Simulation summary

With AM05, we obtain for Sr2P2O7 in C2/m an electron effective mass of 0.48 electron masses.
Calculations on GeSi13 in R3m with DFT-PBEsol yield a formation energy of 0.01 eV per atom.
Calculations on a beryllium dopant on an iron site in MnFe2Si in Fm-3m (6.25% Be-doped) with DFT-PBEsol yield a density of states within about 0.4 eV of the Fermi level of 0.775 states/eV per atom, a net spin moment of the cell of 24 μB and a largest spin moment on one atom of 2.437 μB.
Calculations on a neutral carbon vacancy (next to 2 Si and 2 Ta) in TaSiC2 in P-4m2 (32-atom supercell) with r2SCAN+SOC yield a density of states within about 0.4 eV of the Fermi level of 0.308 states/eV per atom.
With PBEsol+DMFT, we obtain for the (100) surface of Rb2VCl3F in Immm (8.4 Å film) (remark: not the ground state) a largest lasting moment of a d shell in the paramagnet of 2.966 μB and a largest instantaneous moment of a d shell of 3.019 μB.
Calculations on the (001) surface of Au2Cu in I4/mmm (5.5 Å film) with r2SCAN+SOC yield a work function of 5.02 eV.
With DFT-HSE06, we obtain for CaMgCu in P4/nmm a density of states within about 0.2 eV of the Fermi level of 0.496 states/eV per atom.
Calculations on V substituting for Sc (3-fold site) in Sc4InN3 in P63/mmc (1 in 24) with PET-MAD-S 1.6 (machine-learned potential) yield a substitution energy of 1.92 eV.